diffusion of the interstitial H along the coincidence interface of RuAl(110) with N-terminated TiN(111), coincidence-site match of 13:21 surface cells, θ = 11.3°, TiN strain 1.7%, -1.2%
functional: DFT (PBEsol)
remark: the same calculation in r2SCAN missed its lab check; an idealized interface
activation energy for migration along [001]: 0.44 eV
activation energy for migration along [1-10]: 0.44 eV
migration barrier along the easiest direction, referenced to bulk: 0.26 eV
migration barrier in the easiest direction minus the bulk's, plus the segregation energy: 0.02 eV

OH/H-terminated AlN(10-10) (one OH on each surface Al, one H on each surface N), band of the Al-O stretch of OH bonded to Al and Hf (one mode per cell) at the reacting site after the step O-H* + Hf(NMe2)4 → O-Hf(NMe2)3* + HNMe2, cell area 0.9 nm²
functional: r2SCAN+rVV10
remark: the product may have lower forms
mean internuclear distance r of the bonds taking part in the stretch: 1.756 Å

amorphous In-Ga-Zn-O (In:Ga:Zn = 1:3:2), O atom (bonded to 2 Ga and 1 Zn; 4.00 Å from the defect) at an O vacancy holding two H (charge 0; as two H on metals; the missing O was bonded to 1 Ga and 3 Zn; nearest metals Zn at 1.7 Å, Zn at 2.0 Å, Ga at 2.3 Å, Zn at 2.9 Å and Ga at 3.2 Å)
functional: HSE06 on r2SCAN geometries
remark: such values missed their lab check; a learned potential made the glass
NQCC C_Q for ¹⁷O: 6.09 MHz

initially clean, unterminated 4H-SiC(11-20) after adsorbing 11.2 nm⁻² of F, 1.07 nm² surface cell
functional: HSE06//r2SCAN+rVV10
remark: a rebuilt layer, which a real surface needn't reach; r2SCAN+rVV10 missed its lab check on level shifts
modification-induced vacuum level shift, measured against the potential deep inside the slab: 1.54 eV

otherwise H-covered Si(110), band of the bend of SiH bonded to Ge and two Si (2 modes per cell) at the reacting site after the step BH3(g) → BH2* + H* (at two bonded surface atoms (bare Ge and bare Ge)), 1.3 nm² cell
functional: r2SCAN+rVV10
remark: the product may have lower forms
harmonic vibrational frequency (intensity-weighted average): 627 cm-1
harmonic wavenumber with deuterium substituted for hydrogen: 473 cm-1

aqueous-phase water attack that cleaves the Si-O bond of a low-k carbon-doped oxide model (the Si(CH3)2(OH)-OH cluster), direct reaction in pure water with no adduct, 3 more waters included explicitly, alternative to the lowest route found
functional: ωB97M-V/SMD//B3LYP-D4
remark: this method missed its lab check
ΔG‡ at 25 °C (maximum rise in G from the reactants or any prior minimum): 137.1 kJ/mol

B diffusion along the Σ19 (116)[1-10] symmetric tilt grain boundary in bcc Mo
functional: RPBE
remark: the same calculation in r2SCAN missed its lab check
energy of substitutional B relative to the lowest-energy B configuration there: 0.59 eV
ΔE(B_i) relative to the most stable B state there: 0.00 eV

the reaction RhCl(CO)2* → Rh(CO)2* + Cl* on Rh(211) precovered with 7.5 CO per nm², 1.07 nm² cell
functional: RPBE//rev-vdW-DF2
remark: any barrier to entering the layer is left out
transition-state energy referenced to the vapour-phase reactant: 0.02 eV

HI adsorbed on the MeCp-precovered Ru(0001) surface (1.9 MeCp/nm²), surface cell area 1.59 nm²
functional: RPBE//rev-vdW-DF2
remark: the same calculation in rev-vdW-DF2 missed its lab check on clean surfaces
E_ad (negative = bound): -0.05 eV

amorphous In-Ga oxide (In:Ga = 1:2), O atom (bonded to 3 Ga at 1.84 to 2.10 Å), defect-free, quenched sample 5
functional: HSE06 on r2SCAN geometries
remark: such values missed their lab check; a learned potential made the glass
NQCC C_Q for ¹⁷O: 5.32 MHz

clean α-Al2O3(1-102), surface Al atom (bonded to 5 O, and to N of the adsorbate; 0.2 Å below the adsorbate-free surface's top heavy atom) beside intact adsorbed aniline, at a coverage of 0.82/nm²
functional: r2SCAN ΔSCF on r2SCAN+rVV10 geometries
Al 2p3/2 binding energy shift relative to the substrate peak: -0.02 eV
initial-state contribution to the Al 2p3/2 core-level shift relative to the substrate peak: -0.09 eV
final-state (screening) contribution to the Al 2p3/2 binding energy shift from the substrate line: 0.07 eV

cubic SrTiO3 (Pm-3m) with Sb on 12.5% of the Ti sites (2.1×10²¹ cm⁻³), periodic array of neutral dopants, at the undoped r2SCAN lattice, no spin-orbit coupling
functional: DFT (r2SCAN)
remark: not checked against measurements; forms that distort the whole host were lower
Ω_cell × rms electron–dopant matrix element M_kk′ for k and k′ 0.80 Å⁻¹ apart at 0.09 eV from the band edge: 71 eV Å³

amorphous In-Zn-O with In:Zn = 2:1, In atom (bonded to 5 O; 3.96 Å from the defect) at an O vacancy holding one H (charge +1; as H on metal; the missing O was bonded to 4 In; nearest metals In at 1.9 Å, In at 2.4 Å, In at 2.4 Å, In at 2.8 Å and Zn at 3.5 Å)
functional: HSE06 on r2SCAN geometries
remark: such values missed their lab check, which had only other elements; a learned potential made the glass
¹¹⁵In quadrupolar coupling constant C_Q: 447 MHz

reaction CH2C(C)CH* → CH2CC* + CH* on Al-terminated RuAl(100) precovered with 1.9 tmm per nm², 1.07 nm² cell, tmm: trimethylenemethane
functional: optB88-vdW//rev-vdW-DF2
remark: not checked against measurements
ΔE_rxn (species adsorbed separately): 0.23 eV

scission of surface-bound SiFN(CH3)2 into surface-bound N(CH3)2 and SiF on the Co/Si termination of CoSi2(110)
functional: harmonic transition-state theory on r2SCAN+rVV10//rev-vdW-DF2
remark: the same calculation in rev-vdW-DF2 missed its lab check on barriers; the surface itself rearranges
decadic logarithm of the forward rate coefficient in s⁻¹ at 200 °C: 8.5
decadic logarithm of the forward rate coefficient in s⁻¹ at 300 °C: 9.4
decadic logarithm of the forward rate coefficient in s⁻¹ at 400 °C: 10.1

zircon (ZrSiO4), P(Si) center, total magnetization (μB): 1 for q = -2, 0 for q = -3, metastable minimum for q = -3
functional: DD-r2SCAN
remark: one charge is never the lowest (negative U); a lower electronic state was found; such barriers missed their lab check, and real ones can be far lower
E_b,n (classical, CC diagram, q = -2 before capture): 0.09 eV
non-radiative electron-capture barrier by Marcus theory, starting from charge state -2: 0.07 eV

trigonal PtSe2 in P-3m1, #164, cleavage along the (0001) plane, 1T polytype, split across a 2.70 Å interplanar gap, selenium exposed on both sides
functional: optB88-vdW on rescaled r2SCAN+rVV10 geometries
remark: not checked against measurements
relaxed W_sep (1×1 cell, total for the two surfaces): 0.398 J m-2
unrelaxed cleavage energy (total for both faces): 0.403 J m-2
maximum of the rigid traction-separation curve, estimated at the opening of the r2SCAN+rVV10 maximum: 1.67 GPa

periclase (MgO), Ga(Mg)-Ti(Mg) pair, charge 0, spin 1/2, about C2v symmetry, nucleus: O with 1 Ga at 2.08 Å and 5 Mg at 2.12 to 2.15 Å, 4.35 Å from the atom with the most spin, mean of 2 alike
functional: r2SCAN on HSE06 geometries
remark: this charge is never the stable one
electric quadrupole interaction constant eQV_zz/h of O-17: -1.93 MHz
spin-up minus spin-down electron count in the atom's Voronoi cell: -0.012 electrons

amorphous In-Ga-Zn-O (In:Ga:Zn = 2:3:1), In atom (bonded to 5 O at 2.11 to 2.19 Å), defect-free, melt-quenched sample 6
functional: DFT (r2SCAN)
remark: such values missed their lab check, which had only other elements; a learned potential made the glass
¹¹⁵In quadrupolar coupling constant C_Q: 317 MHz
asymmetry η_Q of the quadrupole coupling tensor: 0.25

gas-phase HCl activation by RhH(PF3)3 through oxidative addition to yield RhH2Cl(PF3)3
functional: transition-state theory with Eckart tunneling on PW6B95-D3(BJ)//ωB97X-D3(BJ)
remark: the same calculation in ωB97M-V missed its lab check on rates; may be far slower at low pressure
log10 of the high-pressure-limit rate constant (cm³ molecule⁻¹ s⁻¹) at 100 °C: -17.3
log10 of the high-pressure-limit rate constant (cm³ molecule⁻¹ s⁻¹) at 200 °C: -16.5
log10 of the high-pressure-limit rate constant (cm³ molecule⁻¹ s⁻¹) at 300 °C: -15.9
log10 of the high-pressure-limit rate constant (cm³ molecule⁻¹ s⁻¹) at 400 °C: -15.5

wurtzite GaN in P63mc, #186, Sn(Ga)-N(i) pair, ground-state configuration in each charge state
functional: hybrid DFT (HSE06)
remark: the pair may not be bound; not checked against measurements
defect level E(+2/+1) − E_v, hydrostatic strain with ΔV/V₀ = -1.5%: 1.284 eV
defect level E(+2/+1) − E_v, hydrostatic strain with ΔV/V₀ = +1.5%: 1.334 eV
thermodynamic transition level ε(+2/+1) relative to the valence band maximum under -2% biaxial strain in the (001) plane: 1.189 eV
thermodynamic transition level ε(+2/+1) relative to the valence band maximum under +2% biaxial strain in the (001) plane: 1.288 eV
Fermi level above E_V at which the stable charge state changes between +2 and +1, for the lowest-energy defect orientation at -1% strain under uniaxial stress along [100]: 1.230 eV
Fermi level above E_V at which the stable charge state changes between +2 and +1, for the lowest-energy defect orientation at +1% strain under uniaxial stress along [100]: 1.250 eV

P diffusion along the coincidence interface of Mo(001) with TiN(001), matched at 8:9 surface cells, rotated by 45°, TiN strained by -0.7% and -0.7%
functional: DFT (r2SCAN)
remark: this method missed its lab check; an idealized interface
activation energy for diffusion along [010] (including any defect formation energy): 3.14 eV
activation energy for diffusion along [-100] (including any defect formation energy): 3.14 eV
activation energy in the easiest direction minus the bulk value: -0.90 eV
minimum Q_gb plus segregation energy, relative to lattice diffusion: -3.51 eV

Zn(C2H5)(ads) → Zn(ads) + C2H5(ads) on Pt(111)
functional: optB88-vdW//rev-vdW-DF2
remark: the same calculation in rev-vdW-DF2 missed its lab check; no saddle, as the path falls straight to the products
barrier along the proposed path, relative to the adsorbed reactant: 0.17 eV

Y2Si2O7 (amorphous), one Ne atom, site of lowest insertion energy in one supercell, nearest atom of the unperturbed glass 2.56 Å from its center, tightest contact Ne–O 2.64 Å
functional: r2SCAN on r2SCAN+rVV10 geometries
remark: not checked against measurements; a learned potential made the glass
binding energy of the dissolved species in the host (free gas as zero, negative if bound): 0.10 eV